Relaxed structures from a DFT study of interstitial H near the interface of Al2O3 on cation-terminated In0.5Ga0.5As(001)

They can include metastable forms and reference structures, such as a clean host or a free molecule. Learned potentials proposed many of the starting structures, and made any amorphous part.

A periodic cell (Al116As96Ga56H5In56O196, charge +1), relaxed in HSE06:
525
Lattice="11.849 11.7451 0 -11.849 11.7451 0 0.4268 0.5867 31.418" pbc="T T T"
In -5.34 5.657 0.019
In -5.327 17.377 0.032
Ga -2.773 3.128 0.072
O -3.973 10.581 0.128
O 7.866 10.579 0.133
In -11.333 11.836 0.094
In 0.487 11.852 0.063
Ga -2.75 14.887 0.102
Ga 2.681 3.308 0.244
Ga 2.676 15.064 0.237
In -0.439 6.618 0.275
In -0.419 18.358 0.272
In -5.699 11.795 0.468
In 6.139 11.793 0.463
Ga 2.919 9.163 0.838
Ga -2.874 9.27 0.849
Ga 8.969 9.265 0.842
Ga -8.906 9.156 0.851
As 4.404 4.741 1.523
As 4.404 16.495 1.516
As -1.589 4.706 1.647
As -4.189 13.546 1.663
As 7.653 13.544 1.654
As -1.576 16.465 1.663
As -4.305 7.457 1.758
As 1.552 7.465 1.819
As -10.142 13.411 1.836
As 1.699 13.409 1.818
As -4.307 19.198 1.758
As 1.562 19.209 1.825
As -1.288 10.77 1.878
As 10.556 10.768 1.874
As -7.403 10.623 2.018
As 4.433 10.619 2.008
In 0.058 3.218 3.106
In -5.906 15.009 3.077
In 0.066 14.96 3.108
In 5.942 15.013 3.068
Ga 3.115 6.083 3.192
Ga -2.81 12.103 3.229
Ga 9.035 12.107 3.223
Ga 3.121 17.827 3.194
Ga -2.943 6.066 3.252
In -5.829 8.958 3.287
In 6.012 8.96 3.278
In 0.098 9.111 3.309
Ga -2.941 17.82 3.258
In 0.1 20.859 3.304
Ga -8.822 12.089 3.409
Ga 3.021 12.092 3.396
As 1.699 4.626 4.627
As -4.195 10.53 4.629
As 7.649 10.532 4.62
As 1.706 16.369 4.625
As -1.52 1.841 4.708
As -4.313 4.619 4.692
As -7.492 7.593 4.733
As -1.53 7.575 4.676
As 4.354 7.594 4.731
As -7.365 13.549 4.722
As 4.481 13.549 4.71
As -1.516 13.586 4.708
As -4.31 16.366 4.693
As -1.528 19.327 4.677
As -10.151 10.537 4.793
As 1.699 10.54 4.789
In 0.116 6.123 6.108
Ga -2.871 9.071 6.142
Ga 8.975 9.078 6.138
In -5.792 11.989 6.124
In 6.054 11.993 6.117
In 0.121 17.869 6.097
In 0.056 0.31 6.151
Ga -2.908 3.224 6.191
Ga 3.053 3.219 6.164
In -5.853 6.131 6.162
In 5.997 6.134 6.158
Ga -8.803 9.076 6.234
Ga 3.046 9.08 6.233
In 0.059 12.054 6.151
Ga -2.904 14.969 6.187
Ga 3.057 14.961 6.161
As 1.681 1.748 7.626
As -1.504 4.693 7.615
As 4.407 4.681 7.639
As -4.253 7.618 7.617
As 1.665 7.592 7.642
As 7.599 7.621 7.612
As -7.406 10.561 7.632
As -1.518 10.552 7.611
As 4.445 10.565 7.63
As 10.326 10.557 7.613
As -4.24 13.463 7.638
As 1.685 13.491 7.623
As 7.602 13.463 7.642
As -1.491 16.436 7.602
As 4.404 16.421 7.64
As 1.663 19.332 7.639
In 0.074 3.209 9.091
Ga 3.049 6.142 9.098
Ga -2.867 6.16 9.078
In -5.844 9.075 9.104
In 0.059 9.077 9.082
In 6.011 9.081 9.1
Ga -8.797 12.019 9.083
Ga -2.87 12.003 9.101
Ga 3.054 12.022 9.086
Ga 8.975 12.007 9.108
In -5.838 14.949 9.085
In 6.005 14.948 9.093
In 0.08 14.954 9.087
Ga -2.851 17.905 9.059
Ga 3.039 17.876 9.099
In 0.056 20.818 9.074
As -4.239 4.695 10.544
As -10.194 10.546 10.529
As 1.662 10.55 10.536
As -4.204 16.428 10.52
As 1.66 4.7 10.555
As -1.508 7.602 10.577
As 4.428 7.588 10.567
As -4.24 10.535 10.565
As 7.611 10.532 10.576
As -7.434 13.489 10.558
As -1.494 13.472 10.567
As 4.407 13.492 10.568
As 10.343 13.482 10.579
As 1.657 16.436 10.566
As -1.503 19.339 10.574
As 4.414 19.325 10.561
Ga -2.869 3.247 12.015
Ga 3.035 3.232 11.978
In 6.093 6.155 12.013
Ga 3.004 9.049 11.969
Ga 8.969 9.047 12.03
Ga -2.897 9.052 12.03
In -5.8 12.049 12.014
In 6.043 12.05 12.016
In 11.938 12.001 12.043
Ga -2.851 14.974 12.006
Ga 3.025 14.971 12.007
Ga 2.994 20.783 11.96
In 0.098 6.155 12.07
In 0.092 12.004 12.052
In 0.088 17.886 12.078
In 6.033 17.891 12.054
As -7.467 10.515 13.337
As 4.484 4.653 13.419
As 4.394 10.515 13.363
As 1.649 1.821 13.469
As -1.517 4.701 13.542
As -1.529 10.507 13.48
As 10.321 10.504 13.492
As -4.211 13.549 13.484
As 1.649 13.55 13.495
As 7.619 13.557 13.486
As 4.411 16.407 13.485
As 1.658 19.386 13.549
As -4.224 7.594 13.556
As 1.657 7.661 13.553
As -1.481 16.38 13.552
As -4.185 19.323 13.57
Ga -8.796 12.003 14.741
Ga 3.151 6.151 14.827
Ga 3.066 12.008 14.775
In -5.888 9.142 14.865
In 6.01 9.151 14.862
Ga -2.856 12.032 14.898
Ga 8.98 12.039 14.887
Ga 3.043 17.86 14.94
In -0.008 3.181 15.032
In -5.867 14.934 14.986
In 5.967 14.947 14.994
In -0.046 20.747 15.045
Ga -2.834 6.149 15.089
In -0.11 8.977 15.061
In 0.076 14.943 15.111
Ga -2.815 17.811 15.068
As 1.961 4.508 16.247
As -10.27 10.718 16.218
As 1.552 10.699 16.217
As -4.43 10.776 16.286
As 7.453 10.765 16.31
As -7.28 13.147 16.304
As 4.51 13.224 16.338
As 4.519 7.582 16.366
As 4.485 19.319 16.367
As -1.474 13.312 16.533
As 10.346 13.347 16.505
As -4.202 16.276 16.525
As 7.64 16.296 16.506
As 1.756 16.432 16.5
As -1.453 7.447 16.718
As -1.449 19.19 16.677
Ga -3.138 9.096 17.416
Ga 2.913 9.099 17.38
Ga 2.89 20.811 17.401
Ga 8.773 9.116 17.494
Ga -8.699 14.525 17.621
Ga 3.058 14.632 17.649
In -5.459 6.427 17.772
In -5.402 18.2 17.773
In 0.414 0.529 18.011
Ga -2.984 14.559 18.017
Ga 8.85 14.601 18.009
In 0.412 12.188 18.087
O 1.634 7.914 18.176
O 1.532 19.753 18.157
In 1.507 5.88 18.293
O -4.509 8.157 18.345
In -5.743 12.109 18.281
In 6.097 12.153 18.274
In 0.511 17.934 18.305
O 7.398 8.162 18.39
O 1.631 2.166 18.593
O 1.615 13.829 18.62
H -0.671 8.572 18.89
O -4.011 13.232 18.948
O 7.848 13.25 18.927
H -2.229 3.721 19.042
O -7.517 15.1 18.955
O 4.324 15.077 18.958
O -9.025 10.038 19.08
O 2.822 10.011 19.096
O -3.139 10.152 19.111
O 8.773 10.166 19.118
H -2.242 15.453 19.053
O -0.333 9.324 19.406
O 3.369 17.765 19.515
O 3.314 6.003 19.561
Al 1.437 8.888 19.608
O -7.487 12.468 19.604
O 4.369 12.451 19.61
Al 1.377 20.74 19.587
Al -4.654 9.274 19.709
Al 7.246 9.305 19.75
O 5.747 10.249 19.664
O -6.123 10.258 19.665
O 0.77 4.668 19.817
Al 4.6 4.837 19.813
O 0.719 16.353 19.775
Al 4.58 16.587 19.792
O -5.827 17.637 19.776
O 6.069 17.58 19.777
O -0.312 21.105 19.847
O 11.671 11.792 19.933
O -0.171 11.616 20.049
Al 1.185 2.973 20.103
Al -1.743 10.673 20.119
Al 10.218 10.652 20.126
Al -7.804 10.807 20.138
Al 4.072 10.794 20.139
Al 1.167 14.694 20.089
O -0.024 18.713 20.461
O 0.109 7.146 20.635
Al -7.447 14.001 20.601
Al 4.409 14.007 20.582
Al 8.044 13.24 20.746
O -0.351 2.531 20.833
Al -3.843 13.236 20.762
O -0.37 14.188 20.812
O -5.558 13.993 20.918
O 6.31 13.979 20.901
O 2.302 20.079 20.941
O 2.394 8.364 20.983
Al 3.119 18.564 20.996
O 2.635 2.949 21.107
Al 3.136 6.823 21.094
O -2.288 12.203 21.116
O 9.607 12.252 21.108
O 2.612 14.669 21.109
O -4.615 8.207 21.166
O 7.233 8.222 21.189
Al 0.485 17.266 21.245
Al 0.471 5.589 21.276
Al -5.629 6.708 21.343
O -2.124 9.439 21.329
Al -0.804 20.096 21.332
Al 6.244 6.73 21.361
O -7.082 15.8 21.395
O 4.766 15.78 21.378
O -2.221 21.293 21.406
O -3.25 14.835 21.517
O 8.604 14.858 21.503
Al -0.789 8.304 21.567
Al 11.455 12.601 21.616
Al -0.4 12.554 21.659
O -8.636 10.641 21.789
O 3.259 10.665 21.812
O 7.385 11.951 21.919
Al -1.515 15.021 21.938
Al -5.089 15.446 21.938
Al 6.754 15.446 21.916
Al -1.523 3.308 21.954
O 2.15 5.671 22.029
O 4.606 6.921 22.006
O -4.496 11.973 21.959
O 2.146 17.413 21.991
O 4.58 18.679 21.972
O -0.884 4.954 22.229
O -7.522 12.956 22.189
O 4.353 12.984 22.18
O -0.863 16.649 22.224
O -4.873 17.196 22.35
O 1.27 12.646 22.417
O -10.573 12.697 22.386
Al 3.096 15.836 22.435
O 6.957 17.198 22.356
Al 3.099 4.087 22.467
Al -3.337 8.549 22.469
O 0.426 9.214 22.466
Al 2.251 9.312 22.496
O -1.917 19.14 22.455
Al -3.312 20.309 22.488
O 0.377 20.796 22.521
Al 2.191 21.005 22.457
O -1.917 7.409 22.597
Al 6.031 12.853 22.614
Al -5.853 12.862 22.656
Al 9.024 11.504 22.798
Al -8.96 12.11 22.832
Al 2.927 12.158 22.815
Al -2.875 11.56 22.852
O 10.911 11.449 23
O -0.995 11.463 23.061
O -0.809 2.361 23.272
O -0.807 14.068 23.254
O 6.572 14.45 23.36
O -5.312 14.467 23.386
Al -1.539 17.781 23.481
O 1.644 3.755 23.628
Al -1.55 6.011 23.566
O 2.918 8.106 23.639
O -3.27 9.97 23.599
O 1.631 15.502 23.606
O 2.923 19.857 23.615
O 4.192 4.761 23.725
O 8.591 9.974 23.656
O 4.186 16.508 23.696
Al 1.057 2.073 23.795
O -4.217 7.703 23.821
O 7.643 7.703 23.823
Al 0.03 10.308 23.847
Al 1.071 13.817 23.798
Al 3.842 18.315 23.797
Al -0.008 21.977 23.801
Al 3.843 6.564 23.864
O 8.893 12.908 23.952
O -2.998 12.959 23.981
Al -4.546 17.755 24.05
O 1.83 22.089 24.047
Al -4.592 6.01 24.058
O 1.856 10.342 24.101
O -2.869 16.941 24.244
O -2.901 5.178 24.264
O -5.652 12.233 24.407
O 6.218 12.212 24.378
O -9.026 13.029 24.372
O 2.831 13.055 24.36
O -0.069 18.114 24.43
O -0.05 6.359 24.454
Al 7.387 13.518 24.589
Al -4.507 13.558 24.642
O 5.331 6.837 24.744
Al 1.214 16.87 24.718
O 5.332 18.579 24.703
Al 1.228 5.111 24.752
Al -1.507 13.451 24.919
Al 10.334 13.454 24.93
Al -3.634 8.955 25.066
Al 2.442 8.977 25.113
Al 8.212 8.956 25.089
Al 2.435 20.73 25.075
O 0.265 1.473 25.243
O -0.778 9.571 25.22
O 0.27 13.2 25.235
Al 5.051 16.384 25.243
O -5.014 16.54 25.244
O 2.659 17.705 25.234
O -0.792 21.317 25.226
O 2.665 5.959 25.27
Al -6.766 16.373 25.258
O 6.803 16.537 25.254
O -5.453 9.567 25.375
O 6.392 9.561 25.403
O -2.328 7.573 25.538
O -2.343 19.326 25.552
Al -3.308 4.152 25.736
Al -0.41 7.783 25.717
Al -3.274 15.911 25.722
Al -0.417 19.528 25.696
O -1.584 3.388 25.813
O -1.576 15.125 25.787
Al -6.415 8.179 25.871
Al 5.44 8.176 25.916
Al -5.736 11.235 25.878
Al 6.122 11.244 25.868
Al -8.126 13.203 25.897
Al 3.721 13.219 25.892
O 7.871 14.267 26.043
O -7.179 14.759 25.977
O 4.639 14.782 25.975
O -3.983 14.296 26.092
O 1.278 8.317 26.219
O 3.764 8.76 26.224
O 1.279 20.074 26.194
O 3.763 20.51 26.189
O 1.075 4.312 26.329
O -2.069 12.261 26.281
O 9.778 12.267 26.3
O 1.062 16.071 26.3
O 4.616 11.83 26.543
O -7.242 11.808 26.557
O -3.218 9.716 26.657
O 8.63 9.717 26.681
Al -1.527 10.523 26.695
Al 10.319 10.523 26.689
Al 0.772 1.061 26.842
Al 0.765 12.811 26.848
O 4.567 5.352 26.904
O 4.544 17.124 26.886
Al 2.656 5.112 27.043
Al -2.448 6.665 27.047
Al 2.642 16.868 27.009
O -0.679 18.33 27.048
Al -0.393 3.672 27.111
O -0.684 6.573 27.055
O -5.255 7.494 27.065
O 6.613 7.471 27.087
O 0.275 11.19 27.056
O -9.424 13.24 27.132
O 2.42 13.242 27.125
Al -0.396 15.435 27.095
Al -2.442 18.42 27.058
O 0.281 22.933 27.055
O -4.866 12.074 27.213
O 6.983 12.066 27.226
O -3.137 5.078 27.26
O -3.093 16.809 27.263
Al -3.354 13.044 27.384
Al 8.484 13.062 27.396
Al 2.634 8.1 27.607
Al 2.637 19.854 27.576
Al -6.961 15.407 27.749
Al 4.863 15.436 27.741
O -0.267 2.071 27.883
O -0.272 13.835 27.868
O 1.946 6.461 27.993
Al -4.192 8.861 28.008
Al 7.668 8.858 28.028
O 1.95 18.219 27.967
Al 5.638 6.332 28.128
Al 5.611 18.107 28.113
O 3.14 3.815 28.218
O -0.998 9.47 28.2
O 3.116 15.576 28.2
O -0.992 21.209 28.196
O -2.962 7.494 28.444
O 4.2 7.555 28.398
O -5.768 9.733 28.413
O 6.092 9.693 28.439
Al -6.406 12.113 28.367
Al 5.445 12.148 28.36
Al 0.294 17.972 28.444
O 4.195 19.329 28.389
Al 0.284 6.213 28.455
O -6.91 13.841 28.483
O 4.93 13.868 28.476
O -3.014 14.432 28.543
O 8.695 14.456 28.526
O -5.55 16.36 28.471
O 6.248 16.403 28.483
O -2.955 19.231 28.469
Al 0.393 10.431 28.614
Al 0.411 22.149 28.595
O -0.07 4.502 28.699
O 1.991 9.542 28.674
Al -3.807 15.978 28.729
Al 7.983 16.009 28.73
O -0.065 16.261 28.686
O 2.004 21.278 28.668
O -2.588 12.077 28.833
Al -8.741 13.703 28.77
Al 3.101 13.718 28.759
O 9.275 12.111 28.864
O 3.743 11.92 29.138
O -8.111 11.908 29.151
Al -1.258 13.175 29.232
Al 10.675 13.095 29.262
Al -1.839 8.493 29.445
Al -6.624 8.587 29.408
Al 5.223 8.559 29.425
O -3.388 9.528 29.485
O 8.485 9.543 29.49
Al -1.826 20.241 29.452
O -5.642 7.141 29.736
O -0.39 7.202 29.676
Al 3.059 10.488 29.747
O -0.069 11.787 29.712
O -0.368 18.957 29.675
O -0.023 23.483 29.728
O 6.198 7.102 29.756
Al -8.795 10.477 29.759
Al -3.755 11.176 29.786
Al 8.097 11.188 29.788
O -5.311 12.037 29.842
O 6.534 12.039 29.837
O 1.734 2.126 29.919
O 1.737 13.888 29.912
Al 0.654 3.531 30.035
Al 0.658 15.293 30.023
O -3.542 4.778 30.446
O -3.522 16.5 30.448
O -0.948 2.67 30.556
O -7.637 9.386 30.573
O 4.198 9.381 30.567
O -0.943 14.442 30.566
H -7.702 14.983 30.692
H 4.145 15.005 30.68
O 1.508 4.637 31.079
O 1.506 16.4 31.073
O -1.403 8.805 31.172
O -9.677 10.765 31.247
O 2.162 10.784 31.226
O -1.397 20.541 31.181
